DFT results

When an antiparallel bilayer of SnS2 in AbC AcB stacking (sites lettered from the bottom, anions in capitals) is calculated with HSE06 on r2SCAN+rVV10 geometries (remark: not checked against measurements), the VBM energy at 0.32 of the Γ→M path referenced to the vacuum level above is -7.370 eV, the contribution of layer 1 from the bottom to the valence band maximum is 53 %, the contribution of layer 2 from the bottom to the valence band maximum is 47 %, the vacuum-aligned CBM at M (top-side vacuum reference) is -5.036 eV, the fraction of the CBM state localized on layer 1 from the bottom is 41 % and the fraction of the CBM state localized on layer 2 from the bottom is 59 %. When an inhibitor layer of butanethiol (bound by BuSH → C4H9S* + H*) on clean NiSi(010) (Pnma setting, b the shortest axis) (surface cell area 1.13 nm², 0.9 molecules nm⁻²) is calculated with r2SCAN+rVV10 (remark: the slab has a lower form), the average length of the S–Si bonds anchoring the molecules to the surface is 2.33 Å, the mean Q_Bader of a molecule's largest adsorbed fragment is -0.65 e and the change in cell dipole moment relative to the uninhibited surface, positive with the positive end outward is 0.39 e Å. When interstitial C at the asymmetric 22° grain boundary (10 -9 -1 7)/(5 -11 6 7) in hcp Ru (site ranked 1 of 101 from the most stable by a learned potential, 0.84 solute atoms per nm²) is calculated with RPBE (remark: not checked against measurements; the solute changed the boundary's structure; may depend on the cell's size), the E_seg relative to the most stable site in bulk Ru (negative if bound) is -1.62 eV. When the reaction AsHC(CH3)3* → AsH* + H* + CH2C(CH3)2(g) (β-hydride elimination; the group's β H atom goes to a surface Si atom that is two bonds from its site) at the two atoms of one dimer (Si-AsHC(CH3)3 and Si-H) on Si(001) 2×1 surface without co-adsorbates (lateral cell area of 2.36 nm²) is calculated with transition-state theory on rev-vdW-DF2//r2SCAN+rVV10 (remark: not checked against measurements; a bare dimer is flat rather than buckled in some state), the common logarithm of the reaction rate constant over the barrier (s⁻¹) at T = 400 °C is 2.1, the common logarithm of the reaction rate constant over the barrier (s⁻¹) at T = 600 °C is 4.6, the common logarithm of the reaction rate constant over the barrier (s⁻¹) at T = 800 °C is 6.2 and the common logarithm of the reaction rate constant over the barrier (s⁻¹) at T = 1000 °C is 7.4.